DFT results

triclinic Ba2La2MgTi3O12 [P1, triclinic], (001) slab by r2SCAN meta-GGA => surface energy 1.18 J/m2
triclinic TlTeSe2 [P-1, triclinic], (1-10) slab by r2SCAN+rVV10 (remark: perhaps lowered by a distortion) => surface energy 0.25 J/m2
monoclinic Ag2Au2In [C2/c, monoclinic], (010) slab by r2SCAN meta-GGA => surface energy 0.79 J/m2
SiAsN3 [P21], (110) surface by r2SCAN meta-GGA (remark: may be polar) => surface energy 1.54 J/m2
Ca2AsI [R-3m], (0001) surface by r2SCAN+rVV10 => surface energy 0.45 J/m2
orthorhombic GeSbSe [Pnna, orthorhombic], (001) slab by r2SCAN+rVV10 => surface energy 0.15 J/m2
orthorhombic Bi2Te3 [Pnma, orthorhombic], (301) slab by r2SCAN+rVV10 => surface energy 0.27 J/m2
CaMg2F6 [C2/m], (20-1) surface by r2SCAN meta-GGA => surface energy 0.60 J/m2
rhombohedral Y2Zn15Ga2 [R-3m, rhombohedral], (0001) slab by r2SCAN meta-GGA => surface energy 1.15 J/m2
BaMo3O10 [P21/c], (101) surface by r2SCAN meta-GGA => surface energy 0.35 J/m2
rhombohedral Ta3MnFe8 [R3m, rhombohedral], (02-21) slab by r2SCAN meta-GGA => surface energy 2.85 J/m2
monoclinic In2HfS3 [P21/m, monoclinic], (10-2) slab by r2SCAN+rVV10 => surface energy 0.26 J/m2
cubic Ti2Pt [Fd-3m, cubic], (211) slab by r2SCAN meta-GGA => surface energy 2.22 J/m2
C40 CrSi2, (11-21) slab, treated as non-magnetic by DFT (PBEsol) => surface energy 2.26 J/m2
cubic Ti3Ga3C [Fd-3m, cubic], (331) slab by r2SCAN meta-GGA => surface energy 1.58 J/m2
alpha-CaAlF5, (010) slab by r2SCAN meta-GGA => surface energy 0.67 J/m2